Calculated properties

compound, symmetry, case, method, remark, result
gaseous Cu(acac)(py), -, name: (acetylacetonato)(pyridine)copper, binary-encounter-Bethe (BEB) theory on Hartree-Fock orbitals with an ωB97M-V threshold, not checked against measurements; its ionization threshold is unsure, total electron-impact ionization cross section Q_ion(8 eV) 0.117 Å²; total electron-impact ionization cross section Q_ion(10 eV) 0.682 Å²; total electron-impact ionization cross section Q_ion(12 eV) 1.61 Å²; total electron-impact ionization cross section Q_ion(15 eV) 3.62 Å²; total electron-impact ionization cross section Q_ion(20 eV) 8.64 Å²; total electron-impact ionization cross section Q_ion(30 eV) 17.1 Å²
"fluorinated rutile SnO2(110), with 4.7 terminal F and 4.7 bridging F per nm²", -, "etch step *SnF2 + HCl(g) → *SnF2-Cl + H (on 1 O) (HCl splitting its H-Cl bond), at a site with one Sn that starts bonded to O at 2.02, O at 2.02, O at 2.03, O at 2.03, F at 2.08 and F at 2.08 Å, 1.29 nm² cell", rev-vdW-DF2//r2SCAN+rVV10, not checked against measurements; sensitive to the slab's thickness, E(product) − E(separated reactants) 1.03 eV
Ni₃Si (trinickel silicide), #221, "Ga_Ni defect, Δμi ≤ 0 and vacancy E_f ≥ 0 as the only bounds on the rich limits, no limits from other compounds", PBEsol on r2SCAN geometries, not checked against measurements, "Ga impurity formation energy in the Ni-rich limit, referenced to bulk Ga 0.16 eV; Ga impurity formation energy in the Si-rich limit, referenced to bulk Ga -0.55 eV"
Rh (rhodium), #225, "random substitution of rhodium by tin, 2.9 defects per 100 lattice sites, static lattice, directionally averaged", PBEsol + Kubo-Greenwood, -, residual (zero-temperature) resistivity 10.4 μΩ cm; residual resistivity per unit defect concentration 3.6 μΩ cm per % of sites
monoclinic HfO2, P21/c, "W on Hf's site next to interstitial H, net spin 2 μB at charge -1 and 1 μB at charge -2, in a metastable form at charge -2", HISS, -, mass-weighted displacement ΔQ between charge states -1 and -2 3.73 amu^½ Å; maximum atomic displacement between charge states -1 and -2 0.32 Å
bare Mo(110), -, "F atom (bonded to Ti, and to Mo of the surface; one of 3 alike) of intact adsorbed TiF4, coverage 0.89 per nm²", r2SCAN ΔSCF on r2SCAN+rVV10 geometries, not checked against measurements, "F 1s binding energy shift relative to F bonded to Ti in gas-phase TiF₄ (work function of the adsorbate-free surface added) -3.74 eV; F 1s BE shift, initial-state part (adsorbate-free surface WF added, reference: F bonded to Ti in gas-phase TiF₄) -0.72 eV; F 1s BE shift due to final-state effects, referenced to F bound to Ti in TiF₄ vapor (WF of the adsorbate-free surface added to the BE) -3.02 eV"
"SiBCN glass (H atomic fraction 8%, model stoichiometry Si₂₈B₂₄N₅₄C₈H₁₀)", -, "reaction Si-N + HBr → Si-Br + H-N of one molecule with one Si-N bond, at one 1.67 Å bond picked as typical, with the attacked Si bonded to 3 N and 1 C, and the leaving N to 3 Si at angles of 124° and 140° to the bond, in the product", r2SCAN+rVV10, the glass is a bond-switching model; other bonds change too; the attacked bond doesn't fully break, Bader atomic charge Q of the attacked silicon centre 2.94 e; partial charge (Bader) on the leaving N -2.06 e; net Bader charge on the reacting molecule's Br -0.73 e; transferred-H Bader charge 0.46 e
regular Hf-O bond near the interface of orthorhombic HfO₂(100) on amorphous SiO₂, -, "0.6 Å into the orthorhombic HfO2 from interface 1, total charge 0, reaction: Hf-O + H2 → Hf-H + H-O", HSE06, one path at one site in one model; not checked against measurements, "formation energy of the initial state from the neutral site and gas-phase H₂ 0.19 eV; TS energy referenced to the separated reactants, neutral site and gas-phase H₂ 1.78 eV; final-state energy relative to the isolated neutral site and gas-phase H₂ 0.90 eV"
wurtzite CdS (P63mc) with Cl on 2.78% of the S sites (5.5×10²⁰ cm⁻³), -, "periodic array of neutral dopants, at the undoped r2SCAN+rVV10 lattice, no spin-orbit coupling", TASK on r2SCAN geometries, not checked against measurements, Fermi level position above the CBM 0.811 eV
"Mo_Zn-doped Zn₂SnO₄ (P₄₁₂₂) at 6.25% site fraction, 1.5×10²¹ Mo/cm³", -, "periodically repeated neutral dopants, site with 6 O neighbors, r2SCAN lattice constants of the pristine host, no SOC", LAK on r2SCAN geometries, not checked against measurements, "VBM shift upon doping, with host-core alignment -0.092 eV; spectral weight PKm(k) of the valence band edge state 84 %; Mo character of the VBM 0.5 %; VB edge exchange splitting (minority spin minus majority spin) 0.023 eV; host-core-aligned shift of the conduction band minimum (CBM) with doping 0.002 eV; Bloch spectral weight of the CB edge 98 %"
amorphous In-Ga-Zn oxide (In:Ga:Zn = 3:1:1), -, "O atom (bonded to 3 In; 2.84 Å from the defect) at an O vacancy (charge 0; the missing O was bonded to 4 In; nearest metals In at 1.9 Å, In at 2.3 Å, In at 2.6 Å, In at 2.6 Å and In at 2.8 Å)", r2SCAN, not checked against measurements; a learned potential made the glass; it may ionize in a larger cell; with the core hole its sign may differ, "O 1s binding energy shift in the initial-state approximation, relative to the O mean in the pristine film -0.66 eV; O 1s BE shift (initial state only, same atom, defective minus pristine) 0.26 eV"
monoclinic gallium oxide, -, "(Hf_Ga + Ca_Ga) complex, charge 0, on the Ga site with 6 O at 1.94 to 2.07 Å, atom: Hf with 6 O at 1.96 to 2.16 Å, part of the defect", r2SCAN, -, ground-state Bader charge of Hf 2.63 e
"amorphous mixed oxide of indium, gallium and zinc in the atomic proportions 2:1:2", -, "O atom (bonded to 3 In and 1 Zn at 2.03 to 2.40 Å), quenched structure 7, no defects", r2SCAN with semicore states, such values missed their lab check; a learned potential made the glass, C_Q(¹⁷O) 4.81 MHz
zinc-blende gallium phosphide, -, "(Si_Ga + O_P) complex, charge -1, spin 1/2, about C1 symmetry, nucleus: O with 1 Si at 1.60 Å and 1 Ga at 1.94 Å, part of the defect, 2.87 Å from the atom with the most spin", r2SCAN on HSE06 geometries, "this charge is never the stable one; rough, as it's sensitive to the k-mesh; in a test radical the isotropic part was over 25% off the all-electron value", a_iso(¹⁷O) -12.8 MHz; electron–nuclear dipolar coupling constant T for ¹⁷O (A∥ = A_iso + 2T) -2.92 MHz
"aqueous conversion of [Fe(C3H3O4)(H2O)5]⁺ (octahedral, quintet, ligand bound by 1 carboxyl O, protonated at carboxyl O) to [Fe(C3H3O4)(H2O)4]⁺ (octahedral, quintet, ligand bound by 2 carboxyl O, protonated at carboxyl O)", -, "balanced by liquid water; ligand, in any protonation state: malonate", LC-ωPBE-D3(BJ)/SMD//B3LYP-D4 with no outer waters, not checked against measurements, standard free energy change ΔG° at 25 °C -8.3 kJ mol⁻¹
a free-standing (001) film of 6 cation layers cut from antipolar orthorhombic (Pbca) ZrO2, -, "indexed on a 10.1 × 5.3 × 5.1 Å cell, bare, doped with 1 Al for Zr and 1 interstitial H per 53 Å² cell, dopants in the outermost cation layer", PBEsol on r2SCAN+rVV10 geometries, not checked against measurements, "Al solution energy with α-Al2O3 and H₂O as reactants and monoclinic ZrO₂ as product -0.710 eV per Al; vacuum-level step change ΔΔE_vac (doped minus undoped, dopant side minus opposite side) -0.01 eV"
ordered Mg₀.₇₅Cd₀.₂₅Te, #215, "N_Te defect, alloy with ordered site occupancies", r2SCAN+rVV10 with HSE06 band edges + a polaron self-interaction correction, this method missed its lab check on levels, "ZPL energy for electron capture by the 0 charge state 2.37 eV; reorganization energy for electron capture by the q = 0 defect 0.44 eV; average phonon energy for electron capture in charge state 0 20 meV; lower limit of the Huang-Rhys parameter for electron capture at q = 0 21.9; classical ΔEb for nonradiative electron capture at charge 0 2.11 eV; spectral width of the emission at T = 300 K (e⁻ capture, initial q = 0) 0.36 eV"
Al interstitial impurity inside a free-standing trigonal-prismatic (2H) WS₂ monolayer, -, -, r2SCAN+rVV10, a further charge may be stable, equilibrium charge state at midgap 0.00 e
C on Si's site near the interface of nitrided SiO2 on the polar faces of 4H-SiC, -, "nitrided SiO₂/4H-SiC(0001̄) interface 2 (C face), 1.9 Å into the a-SiO₂, site coordinated by 4 O", TASK, one site in one model; includes a wider rearrangement of the stack; its rebonding leaves an atom further out short of a bond; involves a charge that breaks a bond of the interface's own; not converged with the cell's size; the same calculation in HSE06 missed its lab check, "spacing of the (q/q−1) and (q+1/q) charge transition levels, U_eff = ε(q/q−1) − ε(q+1/q), at q = 0 0.81 eV; spacing of the (q/q−1) and (q+1/q) charge transition levels, U_eff = ε(q/q−1) − ε(q+1/q), at q = -1 0.76 eV"
single In adatom at an A step (with a square microfacet) of Os(0001), -, -, RPBE, -, relative energy of the lower-edge step site (terrace = 0) -0.874 eV
the reaction RuH2* + H* → RuH* + H2* on Al/Ru-terminated RuAl(110), -, -, harmonic transition-state theory on rev-vdW-DF2, "this method missed its lab check on barriers; probably too high; only an estimate, as no saddle converged", "log10 of the forward reaction rate per site in s⁻¹ at unit coverages and 200 °C -1.2; log10 of the forward reaction rate per site in s⁻¹ at unit coverages and 300 °C 1.9; log10 of the forward reaction rate per site in s⁻¹ at unit coverages and 400 °C 4.1; log10 of the reverse rate constant in s⁻¹ at 300 °C, per site at unit coverages 4.4"
Si₃N₄ (silicon nitride), -, "struck N lattice atom, β-Si₃N₄ lattice, site on a triad axis, 3-fold coordinated by Si, cell size 182 atoms, temperature 0 K, recoil misaligned from [101̄0] by ca. 3° and aimed 6° off a bonded neighbour, Si atom at a lateral offset of 0.2 Å and a forward distance of 1.7 Å", r2SCAN molecular dynamics, not checked against measurements, TDE for any surviving defect 44.8 eV; minimum recoil energy to create a vacancy–interstitial pair of either the recoiling atom or another atom 44.8 eV
LiF, Fm-3m, "in tension along [110], other stresses relaxed", PBEsol, the same calculation in r2SCAN missed its lab check; in r2SCAN an instability sets in before the peak, ideal tensile strength (first maximum of the true stress) 13.0 GPa
amorphous In-Ga-Zn oxide (In:Ga:Zn = 2:3:1), -, "Ga atom (bonded to 5 O; 3.91 Å from the defect) at an O vacancy holding two H (charge +2; as one H on metal and a hydroxyl; the missing O was bonded to 1 In, 2 Ga and 1 Zn; nearest metals Ga at 1.8 Å, Ga at 2.3 Å, In at 2.4 Å, Zn at 2.8 Å and Ga at 3.4 Å)", r2SCAN, such values missed their lab check; a learned potential made the glass, quadrupole interaction constant C_Q of the ⁷¹Ga nucleus -12.7 MHz; asymmetry ηQ of the quadrupole coupling tensor 0.59